First-principles data

Ga2Al3BAs6 [Cm], (010) biaxial strain, ε = +2.4% by AM05 → electron band mass 0.12 mₑ
YTaBi2O8 [Imm2] by HSE → electron band mass 0.72 mₑ
PbMn2Cl6 [P-31m], -1% [0001] uniaxial strain by r²SCAN (remark: doubtful) → electron band mass 1.27 mₑ
C6H2B2Cl2O4 [P-1], at 2 GPa by PBEsol+D3(BJ) → electron band mass 1.50 mₑ
Pb7S6Te [R-3m] by GGA-PBEsol (remark: doubtful: the gap is so narrow that the bands may be inverted) → electron band mass 0.12 mₑ
scheelite zirconium germanate, sheared by +2.25% between the [100] and [001] axes by mBJ (remark: doubtful) → electron band mass 1.65 mₑ
Ba2SnTe3 [C2/c], -0.75% biaxial strain in the (001) plane by r²SCAN (remark: doubtful) → electron band mass 0.29 mₑ
Rb2SiH5F [I4mm] by LDA → electron band mass 0.56 mₑ
Y2AlInN4 [Cmmm] by HLE17 → electron band mass 0.13 mₑ
ScInTe3 [Cmc2_1] by rev-vdW-DF2 → electron band mass 0.43 mₑ
W2Mo2SeTe7 [P3m1] by LDA → electron band mass 0.76 mₑ
RbTaBr6 [R-3m], at the lattice parameters of RbTaCl6 by r²SCAN → electron band mass 0.94 mₑ